hexagonal lanthanum copper tin sulfide La3CuSnS7 in #173 by DFT (r2SCAN) (remark: without LO-TO splitting) → highest phonon wavenumber at q = 0 (without LO–TO splitting) 385 cm-1
monoclinic RbI2Br in #8 by r²SCAN+rVV10 → V/N 42.9 Å^3/atom
trigonal Nb-Ni-Ga compound Nb2Ni7Ga5 in #164 by PBEsol, at 300 K with vibrations → vibrationally corrected PBEsol equilibrium volume at room temperature 12.81 Å^3/atom
cubic Pb2ScSbO6 in #225 by DFT (r2SCAN) → effective mass of electrons 0.32 m0
hexagonal sodium oxide Na2O2 in #189 by DFT (r2SCAN) → theoretical band gap 2.50 eV
hexagonal antiperovskite Ba3BiN by r²SCAN+rVV10 → density 6.30 g/cm^3, energy above the convex hull of competing phases -160 meV per atom, atomisation energy per atom 3.89 eV per atom
tetragonal lutetium copper silicide LuCu2Si2 in #139 by r²SCAN+rVV10 → formation energy from the elements -0.59 eV per atom
orthorhombic SiP in #36 by r²SCAN+rVV10 → magnetization M 0.00 μB per atom